First-principles data

Compound, Space group, Method, K_0 [GPa]
Ru3W, P-6m2, r2SCAN meta-GGA, 327